Computed values

| Crystal | Symmetry | Case | Method | Result | experiment |
|---|---|---|---|---|---|
| Hf2ZrN4 | C2/m | (31-1) surface | DFT-r2SCAN | surface energy 1.39 J/m2 | - |
| K2NiF4-type Ba2O4Zr | - | (001) facet | DD-RSH-CAM, as a correction to r2SCAN+rVV10 | ionisation energy by DD-RSH-CAM 5.34 eV; electron affinity by DD-RSH-CAM -0.59 eV | - |
| O7Sr2Ta2 | Cmc21, #36 | - | DFT-HSE06 | calculated band gap 4.49 eV | O7Sr2Ta2 (Cmcm): band gap 4.6 eV (powder) |
| Ge4Rh6Sr | P-6m2, #187 | - | DFT-r2SCAN | density 9.56 g/cm³; energy above competing phases -30 meV/atom; cohesive energy 5.22 eV/atom; states at Fermi level 0.38 per eV per atom | - |
| Ba3O8Sb2 | R-3m, #166 | - | DFT-r2SCAN | shear modulus 30 GPa; Young's modulus 79 GPa | - |
| FeB2O4 | Pbcn | - | DFT-HSE06 | calculated band gap 3.70 eV | - |
| Sr2Pt2Cd | Immm | (112) surface | DFT-r2SCAN | work function 2.88 eV | - |
| TiTa8W2 | C2/m | - | DFT-r2SCAN | formation energy -0.03 eV/atom | - |
| B8Ir8LuY | P-4m2, #115 | - | DFT-r2SCAN | net magnetic moment 0.00 μB/atom | - |
| Ba2LaO6Ru | C2/m, #12 | - | DFT-r2SCAN | density 6.47 g/cm³; energy above competing phases -30 meV/atom; cohesive energy 5.79 eV/atom | - |
| Al31Bi16NiSb16 | C2, #5 | - | r2SCAN+rVV10 | volume 30.3 Å³/atom | - |
| KLiO | I4/mmm, #139 | - | r2SCAN+rVV10 | bulk modulus 32 GPa | - |
| B2 GaNi | - | - | RPA on RPBE's orbitals, for r2SCAN's lowest face | surface energy by the RPA 1.36 J/m² | - |
| Ca3O12Sn4Sr | Pm, #6 | (001) facet | DFT-r2SCAN | surface energy 1.48 J/m2 | - |
| Ag3PTe4 | Pmn21, #31 | - | G0W0 with spin-orbit coupling | calculated band gap 0.38 eV | - |
| Pr2Si3Zn6 | P-62m, #189 | - | DFT-r2SCAN | bulk modulus 90 GPa | - |
| BiFeO24P6Ti2Zn2 | R3, #146 | - | r2SCAN+U | shear modulus 50 GPa; Young's modulus 131 GPa | - |
| MgMoO10P2Rb2 | P1, #1 | - | DFT-r2SCAN | density 3.66 g/cm³; energy above competing phases 0 meV/atom; cohesive energy 5.25 eV/atom | - |
| B6Nb2Ta3 | Cmmm, #65 | (111) facet | DFT-r2SCAN | surface energy 3.03 J/m2 | - |
| wolframite-type O4ScTa | P2/c, #13 | - | DFT-r2SCAN | depth of the self-trapped electron's level 1.19 eV; electron self-trapping energy 0.41 eV | - |
| Ge3NdV | P63/mmc, #194 | (10-10) facet | DFT-PBEsol | work function 4.16 eV | - |
| beta-P2Zn | P21/c, #14 | carriers: electrons | HSE06 with spin-orbit coupling where it matters | mean electron effective mass 0.39 m_e | - |
| SSi3Te2 | P-3m1, #164 | - | r2SCAN+rVV10 | bulk modulus 59 GPa | - |
| Pd8Se15Tc | P1, #1 | - | r2SCAN+rVV10 | formation energy -0.20 eV/atom | - |